With LAK on r2SCAN geometries, we obtain for an O atom (bonded to 1 In and 3 Zn; 3.38 Å from the defect) at an O vacancy holding one H (charge +1; as H on metal; the missing O was bonded to 3 In; nearest metals In at 1.9 Å, In at 2.1 Å, In at 2.1 Å, Zn at 3.2 Å and Zn at 3.4 Å) in amorphous InGaZnO4 of low density (4.75 g/cm³) (remark: such values missed their lab check; a learned potential made the glass) a ¹⁷O C_Q of -0.99 MHz.